Calculated properties

Within GGA-PBEsol, the band of the umbrella of CH3 bonded to C (mixed with the wag of CH2 bonded to C and O; 2 modes per cell) at the reacting site after the step O-H* + SiMe3(OEt) → O-SiMe2(OEt)* + CH4 on SiO2(101) (α-cristobalite, 4.9 single silanols/nm²) (1.6 nm² supercell) (remark: not checked against measurements; the product may have lower forms; rough, from few k-points) is found to have an IR intensity per cell summed over both in-plane directions of 24 km/mol. the splitting of surface-bound HI into hydrogen and iodine adatoms on the (111) face of iridium already carrying 7.8 CO per square nanometer (1.03 nm² surface supercell) was studied in rev-vdW-DF2 (remark: the layer rearranges into a higher form than its reference, and a lower one may exist; the saddle is mainly another motion than the bond's breaking), where its length of the breaking I-H bond in the transition state equals 1.69 Å, its magnitude of the imaginary vibrational wavenumber at the saddle point, slab kept rigid equals 392 cm^-1, its net atomic Bader charges summed over the adsorbate in the transition state equals 0.35 e and its ZPE difference between transition state and initial state equals -0.02 eV. the gas-phase dissociative ionization e⁻ + Sc(NH2)(OEt)2 → Sc(NH2)(OEt)⁺ + OEt + 2 e⁻ was studied in ωB97M-V//ωB97X-D3(BJ) (remark: not checked against measurements; a structure keeps a stray imaginary mode), where its thermochemical threshold E_th(0 K) equals 10.58 eV. Within ωB97M-V//r2SCAN+rVV10, the reaction AlCl3(py)* + pyridine(g) → AlCl3(py)2* (py = pyridine) at a top Al atom (originally bonded to 3 O) on clean amorphous Al2O3 surface (surface unit cell of 1.11 nm²) (remark: not checked against measurements; a state may be metastable; crowded by its periodic images; one patch of a glass that a learned potential made) is found to have a ΔE of ligand uptake of -0.66 eV. an individual Zn atom on the (100) surface of Mo was studied in RPBE (remark: the same calculation in r2SCAN+rVV10 missed its lab check on barriers), where its hopping diffusion barrier E_hop along the lowest-barrier direction equals 0.586 eV, its hopping diffusion barrier E_hop along the next-easiest direction after the easiest equals 0.635 eV and its exchange diffusion barrier with a surface atom equals 1.256 eV. Within binary-encounter-Bethe (BEB) theory on G0W0 levels//ωB97X-D3(BJ), gaseous Co(PF3)2 (name: bis(trifluorophosphine)cobalt) (remark: not checked against measurements) is found to have a σ_ion (total, electron impact, 50 eV) of 13.7 Å², a σ_ion (total, electron impact, 70 eV) of 15.9 Å², a σ_ion (total, electron impact, 100 eV) of 16.8 Å², a σ_ion (total, electron impact, 200 eV) of 15.5 Å², a σ_ion (total, electron impact, 500 eV) of 10.4 Å² and a σ_ion (total, electron impact, 1000 eV) of 6.66 Å². Within r2SCAN + harmonic transition-state theory, Ge_2O≡Ge dangling bond near the Ge(001)/GeO2 interface (0.9 Å into the Ge from interface 1, total charge -1, reaction: Ge-H → bare Ge + H in a nearby bond) (remark: one path at one site in one model; more than one step, with one saddle converged; a carrier stays in the bands, so the reacting atoms have another charge; only H's modes are counted; no tunnelling; not checked against measurements) is found to have a KIE (k_H/k_D) of the forward reaction at 125 °C of 2.0, a KIE (k_H/k_D) of the forward reaction at 400 °C of 1.7, a factor by which the reverse reaction is faster with hydrogen than with deuterium at 125 °C of 1.5 and a factor by which the reverse reaction is faster with hydrogen than with deuterium at 400 °C of 1.4. Within r²SCAN, an In atom (bonded to 4 O and 1 H; to 5 O without the defect; 1.89 Å from the defect) at interstitial H (charge -1; as H on metal; nearest metals Zn at 1.6 Å, In at 1.9 Å, Ga at 3.4 Å, Zn at 3.5 Å and Zn at 3.5 Å) in amorphous In-Ga-Zn oxide (In:Ga:Zn = 2:1:2) (remark: not checked against measurements; a learned potential made the glass; usually not the lowest form at this charge; without the cell's charged background, about 0.2 eV higher per unit of positive charge; with the core hole its sign may differ) is found to have an initial-state contribution to the In 1s binding energy shift from the average over In atoms in the defect-free film of 0.28 eV and an initial-state chemical shift of the In 1s XPS binding energy from the same atom's defect-free value of 0.26 eV. the [La(C3H2O4)2(H2O)7]⁻ anion in water (tricapped trigonal prismatic, singlet, ligand bound by 2 carboxyl O; ligand, in any protonation state: malonate) was studied in B3LYP-D4/C-PCM with no outer waters, where its harmonic frequency of the highest-energy normal mode equals 3821 cm^-1. Adsorbed atomic N on the (110) surface of W (Im-3m) (unreconstructed, with the step along [1-11], on the vicinal (5 4 -1) surface with terraces 11.6 Å wide, one N per 8.2 Å of step) was studied in RPBE on rescaled PBEsol geometries (remark: the same calculation in r2SCAN+rVV10 missed its lab check; the binding is too near zero to tell its sign), where its step binding energy (most stable step site vs. most stable terrace site, positive if the step is favored) equals -0.05 eV, its change in step line energy upon N segregation from the terrace to the step edge equals 6 meV/Å, its base-10 logarithm of the occupation of the most favourable step site relative to the most favourable terrace site (dilute Boltzmann approximation, 25 °C) equals -0.8, its base-10 logarithm of the occupation of the most favourable step site relative to the most favourable terrace site (dilute Boltzmann approximation, 200 °C) equals -0.5 and its base-10 logarithm of the occupation of the most favourable step site relative to the most favourable terrace site (dilute Boltzmann approximation, 400 °C) equals -0.4. An O atom (bonded to 2 In and 1 Ga; 3.04 Å from the defect) at an O vacancy holding two H (charge +2; as one H on metal and a hydroxyl; the missing O was bonded to 1 In and 2 Ga; nearest metals Ga at 1.9 Å, In at 1.9 Å, Ga at 3.1 Å, Ga at 3.2 Å and Ga at 3.6 Å) in amorphous In-Ga-Zn-O (In:Ga:Zn = 2:3:1) was studied in HSE06 on r2SCAN geometries (remark: such values missed their lab check; a learned potential made the glass; includes a lasting rearrangement of the glass), where its ¹⁷O C_Q equals 4.78 MHz. The V_Ti–Cl complex in hexagonal pentatitanium trisilicide (Ti5Si3) (#193) (energetically most favorable Ti site, Cl adjacent to 5 Ti) was studied in r2SCAN+rVV10 on rescaled r2SCAN geometries (remark: not checked against measurements; includes the vacancy's move to another kind of site; a site further from the vacancy may bind it more), where its E_b of interstitial Cl to the vacancy (no ZPE, E_b > 0 for attraction) equals -0.02 eV and its Cl–vacancy binding energy (relative to interstitial Cl, positive for attraction, with r2SCAN ZPE correction) equals -0.01 eV. Within r2SCAN on r2SCAN+rVV10 geometries, a surface Hf atom (bonded to 6 O and H; 1.7 Å below the adsorbate-free surface's top heavy atom) beside intact adsorbed Hf(NEt2)4 on hydroxylated (-111) face of monoclinic-phase HfO2 bearing 2.3 terminal and 2.3 bridging OH groups per square nanometer (coverage 0.57 × 10¹⁴ cm⁻²) (remark: at best metastable, as a reacted form is lower; less sure, as electrons probably drifted into a level that the hole pulls down) is found to have a Bader charge on Hf in the core-hole state, including the charge of the hole of 2.70 e. Be on Ga's site next to Ca on Ga's site in wurtzite GaN (P63mc) (net spin 1 μB at charge -1 and 0 μB at charge -2) was studied in HSE06 (remark: the pair isn't bound at some charges), where its (−/2−) double acceptor level above the valence band equals 1.41 eV and its (−/2−) double acceptor level below the conduction band equals 1.81 eV. The reaction N-SiH2I* + NH2 → N-SiH2(NH2)* + I (ligand's substitution by a radical; following N-H* + SiH2I2 → N-SiH2I* + HI; the grafted Si is bonded to one NH of the surface) on β-Si3N4(0001) with 6.0 NH2 and 6.0 NH per nm² (1.50 nm² cell) was studied in r2SCAN+rVV10 (remark: not checked against measurements; the products apart lie too high, without the free I atom's spin-orbit coupling), where its reaction energy after byproduct desorption, relative to the separated reactants equals -0.90 eV and its energy cost of releasing the product molecule from the surface into the gas phase equals 0.47 eV. the aqueous cleavage of the Si-N bond of Si(OSiH3)2(NH2)-NHSiH3 (a cluster model of silicon oxynitride) by HF with HCl (3 further explicit waters, etchant at 1 mol/L, its parts already together, associative path) was studied in r2SCAN-D4/SMD//B3LYP-D4 (remark: this method missed its lab check), where its Gibbs energy change ΔG for forming the prereaction complex from the separated reactants at 25 °C equals -16.4 kJ/mol, its G(TS1) − G(separated reactants) for Si–F bond formation with H transfer at 25 °C equals -5.4 kJ/mol, its G(first intermediate, adduct) − G(separated reactants) at 25 °C equals -40.2 kJ/mol, its relative Gibbs energy of TS2 (hydrogen transfer, 25 °C, separated reactants as zero) equals -42.4 kJ/mol, its ΔG(IM2) relative to isolated reactants (adduct, T = 25 °C) equals -48.9 kJ/mol and its relative Gibbs energy of the third transition state (Si-O bond formation, 25 °C, separated reactants = 0) equals -35.7 kJ/mol. The 12 non-hydroxyl O atoms (those within 4 Å of the defect) at interstitial H (charge +1; as a hydroxyl; nearest metals Zn at 2.3 Å, Zn at 2.4 Å, In at 2.7 Å, Zn at 2.9 Å and Zn at 3.2 Å) in In-Zn-O in the amorphous phase (In:Zn at. ratio 1:3) was studied in r²SCAN (remark: not checked against measurements; a learned potential made the glass; includes a lasting rearrangement of the glass; without the cell's charged background, about 0.2 eV higher per unit of positive charge), where its mean initial-state O 1s core-level shift (CLS) in binding energy vs. the same atoms without the defect equals 0.04 eV. An O atom (bonded to 3 Al at 1.78 to 1.85 Å; 5.7 Å from the defect's centre; 2.4 Å into the amorphous Al2O3 from the interface) at interstitial O (charge -2; 0.3 Å into the amorphous Al2O3 from the interface) in a stack of all-amorphous Al2O3-on-InGaZn4O7 stack was studied in PBEsol ΔSCF on HSE06 geometries (remark: atoms' shifts narrowly missed their lab check; one small model of the interface; includes a wider rearrangement of the stack; atoms move off their sites), where its ΔE_B(O 1s) referenced to the average line position inside the a-Al2O3 layer without the defect equals -0.68 eV, its O 1s initial-state shift with respect to the average binding energy in the interior of the amorphous Al2O3 without the defect equals -0.73 eV and its final-state term in ΔE_B(O 1s), taking the interior mean of the defect-free amorphous Al2O3 as zero equals 0.05 eV. interstitial Zn in amorphous ZrSiO4 (q = +1, E_F = E_g/2 above the VBM, average of the lowest-energy sites of all cells) was studied in DD-PBE0 on r2SCAN geometries (remark: not checked against measurements; a learned potential made the glass; charge or spin leaves the guest in some cells), where its dissolution energy with respect to a free Zn atom equals -0.85 eV. Within r2SCAN + one-dimensional multiphonon theory with HSE06 coupling, Al on Si's site next to interstitial H in 4H-SiC (P63mc) (on the quasi-cubic site of Si, net spin 1 μB at charge -1 and 0 μB at charge -2) (remark: one charge is never the lowest (negative U); the pair isn't bound at some charges; from an extrapolated curve; other routes probably dominate; such values missed their lab check badly, and real capture can be far faster) is found to have a direct multiphonon-emission cross section for valence-band hole capture at 300 K, q = -2 of 3.3e-16 cm². Within HSE06 on r2SCAN geometries, an O atom (bonded to 3 In; 3.38 Å from the defect) at interstitial H (charge -1; as H on metal; nearest metals In at 1.8 Å, In at 2.1 Å, Zn at 3.0 Å, In at 3.1 Å and In at 3.4 Å) in amorphous In-Ga-Zn-O (In:Ga:Zn = 4:1:1) (remark: such values missed their lab check; a learned potential made the glass; usually not the lowest form at this charge) is found to have a ¹⁷O C_Q of 4.66 MHz. The band of the N-C stretch of CH3 bonded to N (mixed with the N-C stretch of CH2 bonded to C and N; C-C stretch of CH3 bonded to C; the higher in wavenumber of 2 such; 2 modes per cell) at the reacting site after the step Ge-H* + Hf(NEtMe)4 → Ge-Hf(NEtMe)3* + HNEtMe on H-passivated Ge(100)-2×1 surface made up of H–Ge–Ge–H dimers (1.3 nm² supercell) was studied in rev-vdW-DF2 (remark: not checked against measurements; the product may have lower forms), where its integrated IR absorption intensity per cell, polarised along the surface normal equals 8.3 km/mol. Within r²SCAN, IrSi (Pnma) (MnP-type structure, axes b < a < c, in tension along [001], other stresses relaxed) is found to have a true tensile stress at 1% strain of 2.15 GPa, a true tensile stress at 2.5% strain of 5.48 GPa, a true tensile stress at 5% strain of 10.5 GPa, a true tensile stress at 7.5% strain of 15.3 GPa, a true tensile stress at 10% strain of 19.3 GPa and a true tensile stress at 12.5% strain of 22.8 GPa. The etch step *In + *OH + HBr(g) → *In-Br + H2O(g) (HBr turning OH into H2O, with its Br going to In; once the site has reacted with 1 HBr) on clean amorphous InGaZnO4 surface (surface unit cell of 1.16 nm²) was studied in r2SCAN+rVV10 (remark: not checked against measurements; one patch of a glass that a learned potential made; other bonds change too; the path doesn't form the gaseous product; the reference surface relaxed to a lower form), where its transition-state energy relative to the adsorbed products equals 1.30 eV.